Simulation summary

transition-state theory on optB88-vdW//r²SCAN+rVV10 (no better than guessing on published processes) predicts that the initial uptake of bis(cyclopentadienyl)cobalt after the inhibitor aniline (100 Pa; a layer with a one-molecule gap in each cell wherever it stays) on bare Co(0001) versus amorphous SiO2 with 4.1 OH per nm² (precursor at 10 Pa) (remark: r2SCAN+rVV10 missed its lab check on sticking probabilities; first steps on ideal surfaces, not a film's selectivity; one patch of a glass that a learned potential made; the slab has a lower form; this approach missed its lab check on selectivity; uptake on Co(0001) is rough) has a log10 of the uptake rate on Co(0001) over that on SiO2 (150 °C) of 7.1, a log10 of the uptake rate on Co(0001) over that on SiO2 (250 °C) of 5.6 and a log10 of the uptake rate on Co(0001) over that on SiO2 (350 °C) of 4.6.